Computed values

With r2SCAN+rVV10, we obtain for the reaction Al* + 3 F* + 3 SiH4(g) → Al vacancy + AlH3(g) + 3 SiH3F(g) at a top Al atom (originally bonded to 4 F and 2 O) on AlOF in the amorphous phase (restructured surface, 1.39 nm² supercell) (remark: this method missed its lab check on which materials etch; one site of one small amorphous model) an overall reaction energy per atom removed of 7.46 eV.
With ωB97M-V//r2SCAN+rVV10, we obtain for the reaction Hf* + 4 F* + 2 Al(CH3)3(g) → Hf vacancy + HfF2(CH3)2(g) + 2 AlF(CH3)2(g) at a top Hf atom (originally bonded to 5 F and 1 O) on amorphous HfO2 with 6.7×10¹⁴ F atoms/cm² (1.19 nm² surface cell) (remark: r2SCAN+rVV10 missed its lab check on which materials etch; one patch of a glass that a learned potential made; the surface is metastable, as it has a lower form) an overall reaction energy per atom removed of 4.82 eV.